- YHf (C2/m, #12): GGA-PBEsol mean bond length at the Y site for 12-fold coordination 3.311 angstrom, mean bond length at the Hf site for 12-fold coordination 3.292 angstrom